First-principles data

* O3SiSr in #33, Sb at the Si position (Sb(Si)), substituted fraction x = 1/8: r2SCAN+rVV10 substitution energy E_sub 6.6 eV
* AgBaFTe in #129, Zn at the Ag position (Zn(Ag)), substituted fraction x = 1/8: vdW-DF-cx (remark: doubtful: it includes the strain energy of another functional's geometry) substitution energy E_sub 1.0 eV
* As2Ga4In3Sb5 in #1, Ge at the As position (Ge(As)) (next to 3 Ga and 1 In), substituted fraction x = 1/4: r2SCAN+D3(BJ)-ATM+SOC (remark: doubtful: it includes the strain energy of another functional's geometry) substitution energy E_sub 0.8 eV
* Al5Mo in #167, Ni at the Al position (Ni(Al)) (next to 9 Al and 3 Mo), substituted fraction x = 1/40: OFR2 (remark: doubtful: it includes the strain energy of another functional's geometry) substitution energy E_sub -0.2 eV
* NZr4 in #221, C at the N position (C(N)), substituted fraction x = 1/8: OFR2 (remark: doubtful: it includes the strain energy of another functional's geometry) substitution energy E_sub 2.4 eV
* Bi2Ge2Te5 in #160, Al at the Ge position (Al(Ge)) (site 2 of 2), substituted fraction x = 1/8: DFT-HSE06 (remark: doubtful: it includes the strain energy of another functional's geometry) substitution energy E_sub -0.2 eV
* Cu4InSb in F-43m, Ge substituting for Sb, 1 in 4: BLYP (remark: doubtful: it includes the strain energy of another functional's geometry) substitution energy E_sub -0.2 eV
* CuHfNS in #166, O at the S position (O(S)), substituted fraction x = 1/8: optB86b-vdW (remark: doubtful: it includes the strain energy of another functional's geometry) substitution energy E_sub -1.0 eV
* SnTi2 in #63, Ga at the Sn position (Ga(Sn)), substituted fraction x = 1/12: DFT-PBEsol substitution energy E_sub 0.1 eV
* ordered CdS0.25Se0.25Te0.5 in #38, I at the Se position (I(Se)), substituted fraction x = 1/4: DFT-HSE06 (remark: doubtful: it includes the strain energy of another functional's geometry) substitution energy E_sub 1.2 eV
* Cd6S5Se in R3, Zn substituting for Cd (site 1 of 4), 1 in 12: DFT (LDA) (remark: doubtful: it includes the strain energy of another functional's geometry) substitution energy E_sub -0.3 eV
* Al2Ti in #141, Co at the Ti position (Co(Ti)), substituted fraction x = 1/8: PET-OMat-S (machine-learned potential) substitution energy E_sub 1.0 eV
* MgSn5Te6 in #12, Au at the Sn position (Au(Sn)) (site 2 of 3), substituted fraction x = 1/15: DFT-r2SCAN substitution energy E_sub 1.0 eV
* CdSe in Fm-3m, Er substituting for Cd, 1 in 16: PET-OMat-S (machine-learned potential) substitution energy E_sub -3.4 eV
* HfMoSi in P31m, Nb substituting for Mo, 1 in 9: DFT-HSE06 substitution energy E_sub 0.0 eV
* AsCuPdSbSr in #67, P at the As position (P(As)), substituted fraction x = 1/6: PET-MAD-S 1.6 (machine-learned potential) substitution energy E_sub 0.0 eV
* Pt2Al in Fm-3m, Pd substituting for Pt, 1 in 16: DFT-PBEsol substitution energy E_sub 0.2 eV
* Ag2CeIn Heusler compound, Pb at the In position (Pb(In)), substituted fraction x = 1/8: DFT-PBEsol substitution energy E_sub 0.2 eV
* GdTaO4 in P2/c, Cd substituting for Gd, 1 in 4: DFT-r2SCAN substitution energy E_sub 9.0 eV
* In3Te4 in #166, Pb at the In position (Pb(In)) (site 1 of 2), substituted fraction x = 1/12: rVV10 substitution energy E_sub 0.1 eV
* CaO8V2Zr in #119, Hf at the vanadium position (Hf(V)) (site 1 of 2), substituted fraction x = 1/6: r2SCAN+rVV10 (remark: doubtful: it includes the strain energy of another functional's geometry) substitution energy E_sub 1.3 eV
* Ca2MgO6Ru in #12, Li at the Mg position (Li(Mg)), substituted fraction x = 1/4: DFT-HSE06 (remark: doubtful: it includes the strain energy of another functional's geometry) substitution energy E_sub 3.6 eV
* ordered Hg0.25Zn0.75Se0.5Te0.5 in #156, In at the Zn position (In(Zn)) (next to 4 Se), substituted fraction x = 1/12: PET-OMat-S (machine-learned potential) substitution energy E_sub 0.6 eV
* Ga2Os in #70, Al at the Ga position (Al(Ga)), substituted fraction x = 1/24: rMS-RPBEl (remark: doubtful: it includes the strain energy of another functional's geometry) substitution energy E_sub -0.6 eV
* ordered MnClBr0.5I0.5 in #8, Cu at the Mn position (Cu(Mn)) (next to 3 Br and 3 Cl), substituted fraction x = 1/8: DFT-HSE06 (remark: doubtful: it includes the strain energy of another functional's geometry) substitution energy E_sub 2.9 eV
* Ag2S4SiZn in #7, O at the S position (O(S)) (site 2 of 4), substituted fraction x = 1/16: SOGGA (remark: doubtful: it includes the strain energy of another functional's geometry) substitution energy E_sub -1.6 eV
* AlNO2Zn2 in #36, Ga at the Zn position (Ga(Zn)), substituted fraction x = 1/12: DFT-PBEsol substitution energy E_sub 0.5 eV
* L12 AuCu3 in Pm-3m, Sc substituting for Au, 1 in 8: rev-vdW-DF2 (remark: doubtful: it includes the strain energy of another functional's geometry) substitution energy E_sub -0.4 eV
* AsH2InO5 in #2, Zn at the In position (Zn(In)), substituted fraction x = 1/4: DFT-HSE06 substitution energy E_sub 2.9 eV
* CoSi4 in #139, Zn at the Co position (Zn(Co)), substituted fraction x = 1/5: r2SCAN+rVV10 substitution energy E_sub 3.9 eV
* Nb6PtAg in Pm-3, Cu substituting for Pt, 1 in 4: WC (remark: doubtful: it includes the strain energy of another functional's geometry) substitution energy E_sub 2.1 eV
* Pd2SbZr in #194, Ge at the Sb position (Ge(Sb)), substituted fraction x = 1/8: r2SCAN+SOC (remark: doubtful: it includes the strain energy of another functional's geometry) substitution energy E_sub 0.1 eV